First-principles data

YWN3 [No. 40], (100) slab, 3.7-Å-thick slab; hybrid DFT (HSE06); electron affinity 2.48 eV